Simulation summary

* BaPt3 (R-3m): MACE-MPA-0 (machine-learned potential) wavenumber of the lowest-lying optical phonon at the Brillouin zone centre (negative if imaginary) 27.84 cm^-1
* Co3Ni (No. 221): PET-OMat-S (machine-learned potential) wavenumber of the lowest-lying optical phonon at the Brillouin zone centre (negative if imaginary) 175.3 cm^-1
* wolframite-type NiMoO4, under uniaxial strain of +2.4% in the [100] direction: HSE06 hybrid DFT (remark: not the ground state) wavenumber of the lowest-lying optical phonon at the Brillouin zone centre (negative if imaginary) 98.12 cm^-1
* CsPH2 (No. 44): PET-MAD-S 1.6 (machine-learned potential) wavenumber of the lowest-lying optical phonon at the Brillouin zone centre (negative if imaginary) 89.19 cm^-1
* MgPdZn2 (P4/mmm): vdW-DF-cx wavenumber of the lowest-lying optical phonon at the Brillouin zone centre (negative if imaginary) 112.6 cm^-1
* Sc4S (No. 166), at p = 2 GPa: DFT (PBEsol) wavenumber of the lowest-lying optical phonon at the Brillouin zone centre (negative if imaginary) 82.21 cm^-1
* Cd3Sn2Te5 (No. 12): DFT (PBEsol) wavenumber of the lowest-lying optical phonon at the Brillouin zone centre (negative if imaginary) 35.61 cm^-1
* CdHg3STe3 (Amm2), -0.8% biaxial strain in the (001) plane: GAM wavenumber of the lowest-lying optical phonon at the Brillouin zone centre (negative if imaginary) 14.60 cm^-1
* TiSnO4 (No. 119): r2SCAN+D3(BJ)-ATM wavenumber of the lowest-lying optical phonon at the Brillouin zone centre (negative if imaginary) 106.6 cm^-1, average high-frequency dielectric constant 4.823, long-wavelength index of refraction (isotropic average) 2.196, birefringence (ne − no) -0.062
* Mo2Sn3Pb (No. 42): PET-OMat-S (machine-learned potential) wavenumber of the lowest-lying optical phonon at the Brillouin zone centre (negative if imaginary) 91.69 cm^-1
* RbAgSi2 (No. 123): r2SCAN+D3(BJ) wavenumber of the lowest-lying optical phonon at the Brillouin zone centre (negative if imaginary) 27.83 cm^-1
* NiAgCu3 (No. 44), biaxial ε∥ = -3%, (001) plane: DFT (PBEsol) wavenumber of the lowest-lying optical phonon at the Brillouin zone centre (negative if imaginary) 102.8 cm^-1
* Sc3ZrSn2 (No. 115): DFT (PBEsol) wavenumber of the lowest-lying optical phonon at the Brillouin zone centre (negative if imaginary) 82.51 cm^-1, phonon-limited basal-plane resistivity at 300 K 58.09 μΩ·cm, phonon contribution to the c-axis resistivity at 300 K 133.8 μΩ·cm, dimensionless electron–phonon coupling λel-ph 0.402, average distance an electron travels between collisions at 300 K 3.667 nm
* Cu2SnCl6 (No. 146), biaxial ε∥ = +3%, (0001) plane: HSE06+D3(BJ) wavenumber of the lowest-lying optical phonon at the Brillouin zone centre (negative if imaginary) 61.66 cm^-1
* GaSiO3 (No. 162): r2SCAN meta-GGA wavenumber of the lowest-lying optical phonon at the Brillouin zone centre (negative if imaginary) 190.2 cm^-1, average high-frequency dielectric constant 3.303, long-wavelength index of refraction (isotropic average) 1.817, birefringence (ne − no) 0.068
* Hf2ZrS2Se4 (No. 12), biaxial ε∥ = -3%, (001) plane: r2SCAN+D3(BJ) wavenumber of the lowest-lying optical phonon at the Brillouin zone centre (negative if imaginary) 55.79 cm^-1